Calculated properties

crystal & symmetry & case & theory & computed energy band gap [eV] & experiment \\
\hline
PbTiS$_3$ & Pm$\bar{3}$m & at 6 GPa & r2SCAN+rVV10 & 0.0 & - \\
ordered Ge$_{0.5}$Si$_{0.5}$O$_2$ & I4$_1$md & +1% uniaxial strain along [110] & HSE06@PBE & 5.0 & - \\
Ga6PAs5 & P3m1 & on the lattice of Al6PAs5 & HSE06 & 1.5 & - \\
InAlO$_3$ & R3m & - & SCAN & 0.0 & - \\
rock-salt CsCl & Fm-3m & - & MS2 & 5.5 & CsCl (CsCl type, Pm-3m): band gap = 8.3 eV (mostly low-temperature values) \\
LiLa2TaO6 & P21/c & - & optB88-vdW & 3.9 & - \\
InGaSeTe & P3m1 & - & r2SCAN+D3(BJ) & 0.6 & - \\
ordered TiSi$_{0.5}$Ge$_{1.5}$ & C2 & - & PBEsol & 0.0 & - \\